Computed values

W_i in amorphous TiO<sub>2</sub>, charge +4, mean over cells' lowest sites by r2SCAN (remark: this method missed its lab check; a learned potential made the glass; charge or spin leaves the guest in some cells) → nearest-neighbour distance from W 1.87 angstrom
an extra W atom in porous organosilicate glass (SiCOH) with two methyl groups to three Si, charge +1, mean over cells' lowest sites by r2SCAN (remark: this method missed its lab check; the glass is a bond-switching model) → nearest-neighbour distance from W 1.68 angstrom